* Ru(OH)_ads on ruthenium (101̄5): rev-vdW-DF2 nearest-neighbor distance from adsorbate Ru to surface Ru 2.48 angstrom, shortest O–Ru bond length between adsorbate and surface 2.19 angstrom, Ru–O bond length in the adsorbate 2.14 angstrom, O–H bond length in the adsorbate 0.97 angstrom